Simulation summary

r²SCAN predicts that the (001) surface of SnN2 [Pa-3] (10.2 Å film) has a surface energy σ of 1.64 J/m^2.
r²SCAN gives a neutral O interstitial in Mg2Ru2P [C2/m] (30-atom cell) a maximum atomic displacement in the host lattice of 0.203 Å.
PBEsol predicts that a (110) film of MgYAuAg (about 7 Å thick, with In for the outermost Ag) has an avg. NN distance r$_{NN}$ of 2.872 Å, a distance between the outermost atomic planes of 5.838 Å and a substituent–host nearest-neighbor distance in the film of 2.950 Å.
r²SCAN predicts that the (0001) surface of Co3Ga4 [R-3m] (6.4 Å film) has a surface energy σ of 1.55 J/m^2.
r²SCAN+SOC gives a (001) slab of Sn$_{2}$AgAu [P2$_{1}$/m, No. 11] (21.1 Å thick film) (remark: doubtful) a DOS within ~0.2 eV of E$_{F}$ of 0.366 states/eV per atom.
PBEsol predicts that neutral vanadium on the hafnium site (site 2 of 3) in VHf$_{3}$C$_{2}$As$_{2}$ [P3m1, No. 156] (32-atom host supercell) has a DOS within ~0.4 eV of E$_{F}$ of 0.427 states/eV per atom.
LDA predicts that a (111) slab of SnIn$_{3}$ [Pm-3m, No. 221] (13.6 Å thick film) (remark: doubtful: it includes the strain energy of another functional's geometry) has a surface energy σ of 0.55 J/m^2.
LDA gives a (100) slab of UGeTe [I4/mmm, No. 139] (6.1 Å thick film) (remark: doubtful: it includes the strain energy of another functional's geometry) a surface energy σ of 1.40 J/m^2.